Simulation summary

Crystal	Space group	System	Theory	WF [eV]
rock-salt LaSb	Fm-3m	(110) surface, 6.8 Å film	r²SCAN	3.6